tetragonal RhCaGe3 (No. 107) | DFT (r2SCAN) | ε_1 at 633 nm: -7.9 | absorptive part ε_2 of the complex permittivity for 633 nm light: 11
monoclinic BiIn3Ag (No. 11) | r2SCAN+rVV10 | ε_1 at 633 nm: -27 | absorptive part ε_2 of the complex permittivity for 633 nm light: 28
orthorhombic In3Mg2Ba (No. 63) | DFT (r2SCAN) | ε_1 at 633 nm: -10 | absorptive part ε_2 of the complex permittivity for 633 nm light: 27
monoclinic Zn2Au2Ag (No. 12) | DFT (r2SCAN) | ε_1 at 633 nm: -16 | absorptive part ε_2 of the complex permittivity for 633 nm light: 10
Ba2In (I4/mmm) | DFT (r2SCAN) | ε_1 at 633 nm: -3.2 | absorptive part ε_2 of the complex permittivity for 633 nm light: 9.8
Ti2PdAl (Cmmm) | DFT (r2SCAN) | ε_1 at 633 nm: -2.7 | absorptive part ε_2 of the complex permittivity for 633 nm light: 17
rhombohedral Au2PdSr (No. 166) | DFT (r2SCAN) | ε_1 at 633 nm: -5.4 | absorptive part ε_2 of the complex permittivity for 633 nm light: 13
monoclinic Ta2AuSe6 (No. 12) | r2SCAN+rVV10 | ε_1 at 633 nm: 12 | absorptive part ε_2 of the complex permittivity for 633 nm light: 7.7
hexagonal Sn3Cu2 (No. 194) | DFT (r2SCAN) | ε_1 at 633 nm: -27 | absorptive part ε_2 of the complex permittivity for 633 nm light: 22
Sr2Pt3InGe4 (P-4m2) | DFT (r2SCAN) | ε_1 at 633 nm: -2.0 | absorptive part ε_2 of the complex permittivity for 633 nm light: 12
monoclinic CrVSi4 (No. 12) | DFT (r2SCAN) | ε_1 at 633 nm: 18 | absorptive part ε_2 of the complex permittivity for 633 nm light: 10
Er2CoGa8 (P4/mmm) | DFT (r2SCAN) | ε_1 at 633 nm: -3.8 | absorptive part ε_2 of the complex permittivity for 633 nm light: 33
tetragonal Pd2ZrLa (No. 123) | DFT (r2SCAN) | ε_1 at 633 nm: -0.91 | absorptive part ε_2 of the complex permittivity for 633 nm light: 14
tetragonal Ga2CuIr4Fe (No. 123) | DFT (r2SCAN) | ε_1 at 633 nm: 5.9 | absorptive part ε_2 of the complex permittivity for 633 nm light: 22
orthorhombic In3Ag2La2 (No. 63) | DFT (r2SCAN) | ε_1 at 633 nm: -2.2 | absorptive part ε_2 of the complex permittivity for 633 nm light: 20
tetragonal Ir4Sr2GeSb3 (No. 115) | DFT (r2SCAN) | ε_1 at 633 nm: -2.9 | absorptive part ε_2 of the complex permittivity for 633 nm light: 11